Simulation summary

Au2S3I (R-3m) / PBEsol / electronic DOS in a window of about ±0.4 eV centered on the Fermi energy 0.569 states/eV per atom
monoclinic PbAg₄SrO₄ (No. 5), +3% biaxial strain in the (010) plane / PBE / distance from silver to the furthest atom in its first coordination sphere 2.124 Å / lattice strain perpendicular to the (010) planes -4.640 %